First-principles data

amorphous In-Ga-Zn oxide (In:Ga:Zn = 1:4:1), H atom (of a hydroxyl; nearest O at 0.988 and 1.81 Å; its O has Ga at 1.91 Å (which has 4 O), Ga at 1.98 Å (4 O)) at interstitial H (charge -1; as a hydroxyl; nearest metals Ga at 2.5 Å, Ga at 2.5 Å, Ga at 2.7 Å, Ga at 2.9 Å and Zn at 2.9 Å) | HSE06 on r2SCAN geometries (remark: such values missed their lab check, which had only other elements; a learned potential made the glass; metals trap two of the electrons, and in HSE06 such forms are almost never as stable as charge +1; includes a lasting rearrangement of the glass) | NQCC C_Q for ²H 0.222 MHz | quadrupole asymmetry parameter η 0.12
the reaction SiH(CH3)3* → SiH(CH3)2* + CH3* on Mo(110) precovered with 5.3 Br per nm², 1.12 nm² cell | harmonic transition-state theory on r2SCAN+rVV10//rev-vdW-DF2 (remark: the same calculation in rev-vdW-DF2 missed its lab check on clean surfaces' barriers; the layer rearranges into a higher form than its reference, and a lower one may exist; only an estimate, as no saddle converged; may be too fast, as any rise to the separated fragments isn't counted) | log10(k_f/s⁻¹) at 200 °C 5.3 | log10(k_f/s⁻¹) at 300 °C 6.3 | log10(k_f/s⁻¹) at 400 °C 7.0
monoclinic HfO₂ in #14, Zr-Sr pair (Zr(Hf)–Sr(Hf)), charge -1, spin 1/2, about C1 symmetry | PBEsol on HSE06 geometries | sum of Hf atomic spin populations -0.01 electrons | sum of O atomic spin populations 1.00 electrons | sum of Sr atomic spin populations 0.02 electrons | sum of Zr atomic spin populations 0.00 electrons
N diffusion along the coincidence interface of Mo(110) with N-terminated wurtzite AlN(000-1), matched at 6:5 surface cells, rotated by 19.5°, AlN strained by 1.4% and -0.6% | GGA-PBEsol (remark: the same calculation in r2SCAN missed its lab check; an idealized interface) | ΔE_sub of N relative to the most stable N state there 0.16 eV | energy of N in the interstitial position above its ground-state configuration there 0.00 eV
NH₂-terminated α-cristobalite SiO₂(101) (4.9 NH₂/nm²), surface N atom (bonded to H and Si, and to Si of the adsorbate; donating an H bond to N; level with the adsorbate-free surface's top heavy atom) beside the adsorbed product of the step N-H* + Si2Cl6 → N-Si(SiCl3)Cl2* + HCl (SiCl3 = trichlorosilyl), coverage 0.61 per nm² | HSE06 ΔSCF on r2SCAN+rVV10 geometries (remark: its lab check passed, but had no case like this; one of several forms of this termination; the surface is metastable, as it has a lower form; the product may have lower forms) | N 1s core ionization energy (relative to the vacuum level of the surface with no adsorbate, calibrated using one experimental peak) 402.73 eV
BCl₃ on fluorinated α-Al₂O₃(11̄02), terminal F density 8.2 nm⁻², bridging F density 8.2 nm⁻², coverage 0.82 per nm², intact | HSE06-D3//r2SCAN+rVV10 (remark: not checked against measurements; the surface is metastable, as it has a lower form; a bond of the surface opens) | E_ad (negative values indicate attraction to the surface) -0.64 eV
Si diffusion along the coincidence interface of Mo(001) with TiN(001), matched at 8:9 surface cells, rotated by 45°, TiN strained by -0.7% and -0.7% | r²SCAN (remark: this method missed its lab check; an idealized interface) | ΔE_sub of Si relative to the most stable Si state there 0.00 eV | energy difference between the substitutional Si–vacancy pair on Mo sites and the most stable state of Si there 0.76 eV | energy difference between the Si interstitial or interstitialcy and the most stable state of Si there 1.68 eV
β-Si₃N₄(0001) surface with 6.0 NH₂ and 6.0 NH groups per nm², C atom (in C5H4F3O2, which has no bond to the surface; bonded to H and 2 C) of reacted trifluoroacetylacetone (enol) (split into C5H4F3O2 (with no bond to the surface) and H (on N)), coverage 0.67 per nm² | r2SCAN ΔSCF on r2SCAN+rVV10 geometries (remark: not checked against measurements; other products may be lower) | core-level C 1s binding-energy shift (relative to C bonded to H and 2 C in gaseous Htfac) -2.85 eV | initial-state part of the C 1s shift (relative to C bonded to H and 2 C in gaseous Htfac) -1.80 eV | final-state (screening) part of the C 1s shift (relative to C bonded to H and 2 C in gaseous Htfac) -1.05 eV
adsorbed MoO₂Cl₂ on the Si-terminated tetragonal-phase MoSi₂(112) slab with a preadsorbed N(CH₃)₂ coverage of 4.0 nm⁻², 1.24 nm² cell | optB88-vdW//rev-vdW-DF2 (remark: the same calculation in rev-vdW-DF2 missed its lab check on clean surfaces; the surface itself rearranges; it may split as it lands; an adsorbed state may be short-lived) | shift in adsorption energy vs. the clean surface (positive if weaker) 0.21 eV
AuAl₂ in #225, N at a vacancy of Au near Au on Al's site | RPBE (remark: not checked against measurements) | formation energy relative to that of interstitial N next to a vacancy of Al -0.64 eV
Si_3≡Si• defect near the interface of SiO₂ on Si-strained Si₀.₇₅Ge₀.₂₅(001), 0.8 Å into the Si0.75Ge0.25 from interface 2, total charge +1, reaction: Si-H → bare Si + H on a nearby anion | r²SCAN (remark: one path at one site in one model; only H's modes are counted, with one too many at the saddle; the same calculation in HSE06 missed its lab check) | ΔE_ZPE‡ (forward, H) 0.000 eV | ΔE_ZPE‡ (forward, D) 0.000 eV | zero-point contribution to the barrier of the back reaction with hydrogen -0.062 eV | ΔZPE of the reverse barrier with deuterium -0.044 eV | reaction-energy shift from zero-point motion for ¹H 0.062 eV | reaction ZPE change, products minus reactants, with D 0.044 eV
amorphous In-Ga-O with In:Ga = 1:5, In atom (neighbours O at 2.15, 2.15, 2.18, 2.20, 2.26 and 2.41 Å; nearest metal Ga at 2.98 Å; 4.31 Å from the defect) at an O vacancy holding one H (charge 0; as H on metal; the missing O was bonded to 4 Ga; nearest metals Ga at 1.9 Å, Ga at 2.1 Å, Ga at 2.5 Å, Ga at 2.5 Å and Ga at 2.6 Å) | HSE06 on r2SCAN geometries (remark: not checked against measurements; a learned potential made the glass; it may ionize in a larger cell; this method's Ga and In couplings were 30 to 70% too small in two measured radicals; the isotropic part lacks core polarization; this form is never the stable one in HSE06) | a_iso(¹¹⁵In) 175 MHz | smallest-magnitude principal value of the ¹¹⁵In hyperfine tensor 170 MHz | ¹¹⁵In hyperfine interaction along the principal axis of second-strongest coupling 171 MHz | ¹¹⁵In hyperfine interaction along the principal axis of strongest coupling 183 MHz
amorphous In-Ga-O with In:Ga = 1:1, O atom (bonded to 2 In and 1 Ga; 3.65 Å from the defect) at an O vacancy holding two H (charge +2; as one H on metal and a hydroxyl; the missing O was bonded to 2 In and 1 Ga; nearest metals Ga at 1.8 Å, In at 2.3 Å, In at 2.9 Å, In at 3.7 Å and Ga at 3.7 Å) | r²SCAN (remark: not checked against measurements; a learned potential made the glass; without the cell's charged background, about 0.2 eV higher per unit of positive charge; with the core hole its sign may differ) | initial-state O 1s core-level binding energy shift relative to the O average in the defect-free film -0.15 eV | ΔE_B(O 1s, initial state) with respect to the same site in the defect-free cell 0.02 eV
non-crystalline Si₂N₂O with functional groups at areal densities of 1.7 nm⁻² (NH₂), 3.4 nm⁻² (OH) and 3.4 nm⁻² (NH), etch step (*O)SiF3 + HF(g) + HF(g) → *OH + HF(g) + SiF4(g) (HF breaking the last Si-O back bond, with a second HF as the proton's relay; once the site has reacted with 2 HF; the site also has a dative bond to *NH2), at the Si that starts bonded to F at 1.64, F at 1.64, F at 1.67, N at 1.75 and O at 1.77 Å, whose 1.77 Å bond breaks, 1.18 nm² cell | r2SCAN+rVV10 (remark: not checked against measurements; one patch of a glass that a learned potential made; one site of one small amorphous model; the reference surface relaxed to a lower form; the surface is metastable, as it has a lower form) | rxn energy (sep. reactants → sep. products, best site found) -0.41 eV
F_O in low-density a-InGaZnO₄ (4.75 g/cm³), mean over 4 sites with 2 In + 1 Ga around the defect's anion | HSE (remark: a learned potential made the glass; not checked against measurements; a lower hop is often missed; one hop doesn't show how mobile it is) | lowest barrier to a single site-to-site hop of F, q = +1 1.80 eV
substitutional Ga on the Mo site in amorphous MoN, mean over sites | r²SCAN (remark: a learned potential made the glass) | Bader charge on the Ga atom 1.07 e | QTAIM atomic volume of Ga 10.6 Å^3 | Ga magnetic moment 0 μ_B | shortest Ga–X distance (X = any atom) 1.96 Å
bare Rh(111), Cl atom (bonded to 3 Rh of the surface; one of 2 alike) of reacted WOCl4 (split into Cl2OW (on Rh) and 2 × Cl (on Rh)), coverage 1.01 per nm² | RPBE ΔSCF on r2SCAN+rVV10 geometries (remark: not checked against measurements; other products may be lower) | ΔBE(Cl 2p3/2) vs. Cl bonded to W in WOCl₄(g) (adsorbate-free surface work function Φ added) -2.28 eV
CCO adsorbed on the Ir (100) facet | RPBE//rev-vdW-DF2 (remark: the same calculation in rev-vdW-DF2 missed its lab check) | formation energy referenced to gas-phase CH₄, H₂O and H₂ 3.05 eV
B1 MgO, vacancy-B pair (V(Mg)–B(Mg)), charge 0, spin 1/2, about Cs symmetry, nucleus: B with 3 O at 1.39 to 1.45 Å and 2 Mg at 2.40 Å, part of the defect, 3.34 Å from the atom with the most spin | HSE (remark: HSE06, which gave the structure, may spread the hole too far; in a test radical the isotropic part was over 25% off the all-electron value) | isotropic ¹¹B hyperfine coupling constant -0.83 MHz | ¹¹B anisotropic hyperfine constant b (A∥ = a + 2b) 0.56 MHz
*CH₃N(CH₂)CH₃ → *CH₃N(CH₂)CH₂ + *H on NiAl(100) (Al-terminated) | r2SCAN+rVV10//rev-vdW-DF2 (remark: the same calculation in rev-vdW-DF2 missed its lab check) | reaction barrier measured from the adsorbed reactant 1.12 eV
amorphous Ti36Al54N10, melt-quenched | GGA-PBEsol (remark: a learned potential made the glass) | min. N–N NN distance 2.53 Å | N–Ti distance of closest approach 1.92 Å | N–Al distance of closest approach 1.91 Å | min. Ti–Ti NN distance 2.44 Å | Ti–Al distance of closest approach 2.51 Å | min. Al–Al NN distance 2.48 Å
wurtzite GaN in #186, Si-Mg pair (Si(Ga)–Mg(Ga)), charge 0, C1 symmetry | RPBE at r2SCAN's lattice | mean Si–N distance (defect Si to 4 N neighbours) 1.777 Å
a shorted capacitor of polar (Pca21) Hf0.5Zr0.5O2 (001) between N-ended TiN(111) electrodes, 8 cation planes thick, ordered alloy, rock-salt TiN strained to fit the film, abrupt single-domain model, polarization counted from cubic fluorite, with 1 O added for each outermost cation at its top interface, polarized toward the top interface, planes counted from the interface that the polarization points away from | r2SCAN+rVV10 (remark: not checked against measurements; an electrode reconstructed) | out-of-plane polar displacement of cations relative to anions in cation layer 2 0.29 Å | out-of-plane polar displacement of cations relative to anions in cation layer 3 0.30 Å | out-of-plane polar displacement of cations relative to anions in cation layer 4 0.30 Å | out-of-plane polar displacement of cations relative to anions in cation layer 5 0.30 Å | out-of-plane polar displacement of cations relative to anions in cation layer 6 0.30 Å | out-of-plane polar displacement of cations relative to anions in cation layer 7 0.30 Å
wurtzite AlN, Sc-Ge pair (Sc(Al)–Ge(Al)), charge +1, atom: Ge with 4 N at 1.85 to 1.89 Å, part of the defect | PBEsol ΔSCF on r2SCAN geometries (remark: such values missed their lab check) | Ge 2p core-level shift with respect to Ge_Al in the +1 charge state -0.06 eV
gaseous Cu(thd)2, name: bis(2,2,6,6-tetramethyl-3,5-heptanedionato)copper | B2GP-PLYP-D3(BJ)//ωB97X-D3(BJ) (remark: not checked against measurements) | IP_vert 8.11 eV | EA_v 1.05 eV | adiabatic electron affinity E_ea 1.84 eV | VDE (anion) 3.09 eV
substitutional Zr on the Ta site in amorphous Ta₇₅Si₂₅, mean over sites | RPBE on r2SCAN geometries (remark: not checked against measurements; a learned potential made the glass) | substitution energy relative to bulk Zr and bulk Ta 0.36 eV
gas-phase ligand exchange PtH(CH3)2Cp + BH3 → PtH2(CH3)Cp + BH2CH3 | r2SCAN-D4//ωB97X-D3(BJ) (remark: not checked against measurements; a lower saddle may exist) | H(TS) − H(separated reactants) at 298 K on the singlet (S = 0) surface 45.6 kJ mol⁻¹
fluorite CaF₂, Y-O pair (Y(Ca)–O(F)), charge 0, C3v symmetry | PBEsol at r2SCAN's lattice | O-Y bond distance at the defect site 2.099 Å
amorphous Ga-Zn-O with Ga:Zn = 1:2, O atom (bonded to 1 Ga and 2 Zn; 2.69 Å from the defect) at interstitial H (charge -1; as H on metal; nearest metals Zn at 1.6 Å, Zn at 1.6 Å, Ga at 3.0 Å, Zn at 3.5 Å and Zn at 3.6 Å) | r²SCAN (remark: such values missed their lab check; a learned potential made the glass; usually not the lowest form at this charge; includes a lasting rearrangement of the glass) | ¹⁷O quadrupolar coupling constant C_Q 4.83 MHz | quadrupole asymmetry parameter η 0.18
amorphous form of In₂O₃, O atom (bonded to 4 In; 3.51 Å from the defect) at an O vacancy holding two H (charge +2; as one H on metal and a hydroxyl; the missing O was bonded to 3 In; nearest metals In at 2.2 Å, In at 2.3 Å, In at 2.4 Å, In at 3.2 Å and In at 3.2 Å) | r²SCAN (remark: such values missed their lab check; a learned potential made the glass) | ¹⁷O quadrupolar coupling constant C_Q -2.67 MHz | quadrupole asymmetry parameter η 0.72
amorphous In-Ga-Zn-O (In:Ga:Zn = 1:3:2), O atom (neighbours Ga at 1.91 Å (which has 5 O), Ga at 1.92 Å (4 O), Zn at 1.97 Å (4 O), Ga at 2.28 Å (5 O); 3.67 Å from the defect) at interstitial H (charge -1; as H on metal; nearest metals Ga at 1.8 Å, Zn at 1.8 Å, Zn at 2.8 Å, In at 2.9 Å and Ga at 3.1 Å) | HSE06 on r2SCAN geometries (remark: such values missed their lab check; a learned potential made the glass; usually not the lowest form at this charge; the sign means little, as η is near 1) | ¹⁷O quadrupolar coupling constant C_Q 3.60 MHz | quadrupole asymmetry parameter η 0.94
reaction Ru(CH2CHCH2)2(cod)* → Ru(CH2CHCH2)2* + cod* on Ru(0001) precovered with 1.9 CH2CHCH2 per nm², 1.59 nm² cell, cod: 1,5-cyclooctadiene | r2SCAN+rVV10//rev-vdW-DF2 (remark: the same calculation in rev-vdW-DF2 missed its lab check on clean surfaces' barriers; DFT didn't follow the whole path; the saddle is mainly another motion than the bond's breaking; the clean surface's value is doubtful) | ΔE_a,app (covered − clean), with gas-phase reference states 0.58 eV